[PBE] monoclinic Sn4Cs2Cl5Br5 (space group #8), uniaxial [100] strain of -1.2%: largest Cs–ligand distance in the first coordination shell = 3.981 Å, average transverse strain = 0.215 %
[PBEsol] monoclinic AuCsBr2Cl (space group #8), +1% equibiaxial strain in (100): largest Cs–ligand distance in the first coordination shell = 3.930 Å, out-of-plane strain normal to (100) = -0.977 %
[r²SCAN] orthorhombic Ti2LuCsO6 (space group #38), pressure: 4.5 GPa: largest Cs–ligand distance in the first coordination shell = 3.045 Å, relative volume variation = -4.168 %
[PBEsol] orthorhombic CsGeI2Br (space group #47), +1% equibiaxial strain in (001): largest Cs–ligand distance in the first coordination shell = 4.814 Å, out-of-plane strain normal to (001) = -0.622 %
[PBEsol] orthorhombic WNbCsO6 (space group #74), +4.5% equibiaxial strain in (100): largest Cs–ligand distance in the first coordination shell = 3.916 Å, out-of-plane strain normal to (100) = -1.761 %
[PBEsol] Cs2HgS2 (space group Pbam), -2.4% biaxial strain in the (010) plane: largest Cs–ligand distance in the first coordination shell = 4.415 Å, out-of-plane strain normal to (010) = 2.476 %
[PBE] orthorhombic Cs2TeSe2 (space group #36), uniaxial [010] strain of +1.6%: largest Cs–ligand distance in the first coordination shell = 4.271 Å, average transverse strain = -0.471 %
[PBEsol] orthorhombic Ni3Cs2P2I2 (space group #42): largest Cs–ligand distance in the first coordination shell = 3.893 Å